Calculated properties

Compound & System & Functional & Remark & Result \\
\hline
gaseous GaMe2(NEt2) & name: (diethylamido)dimethylgallium & G0W0@ωB97X-D3(BJ)//ωB97X-D3(BJ) & not checked against measurements & binding energy of occupied level 20, counted from the highest, with levels of like energy grouped 25.2 eV; binding energy of occupied level 21, counted from the highest, with levels of like energy grouped 27.2 eV \\
gaseous GaMe2(CH2Ph) & name: (benzyl)dimethylgallium & G0W0@ωB97X-D3(BJ)//ωB97X-D3(BJ) & not checked against measurements & binding energy of occupied level 20, counted from the highest, with levels of like energy grouped 25.2 eV; binding energy of occupied level 21, counted from the highest, with levels of like energy grouped 25.3 eV; binding energy of occupied level 22, counted from the highest, with levels of like energy grouped 26.3 eV \\
gaseous Ga(C5Me5)Me2 & name: dimethyl(pentamethylcyclopentadienyl)gallium & G0W0@ωB97X-D3(BJ)//ωB97X-D3(BJ) & not checked against measurements & binding energy of occupied level 20, counted from the highest, with levels of like energy grouped 24.8 eV; binding energy of occupied level 21, counted from the highest, with levels of like energy grouped 24.9 eV; binding energy of occupied level 22, counted from the highest, with levels of like energy grouped 24.9 eV; binding energy of occupied level 23, counted from the highest, with levels of like energy grouped 26.5 eV \\